CoPSe in Pbca, Br on Se's site, in the growth that favours it most by r2SCAN with HSE06 band edges (remark: further charges may be stable) → midgap formation energy 1.75 eV
Ag2BiSbSe4 in Imma, Pr on Bi's site, in the growth that favours it most by r2SCAN with HSE06 band edges → midgap formation energy 0.22 eV
ordered CuAlSe1.5S0.5 in C2, Mg-on-Al substitution, in the growth that favours it most by r2SCAN with HSE06 band edges → midgap formation energy -0.07 eV
C12H6Li2O4 in P21/c, Cl on O's site, site 4e at 0.08 0.04 0.69, in equilibrium with the phases into which the crystal would decompose by r2SCAN+rVV10 with HSE06 band edges (remark: further charges may be stable) → midgap formation energy 2.59 eV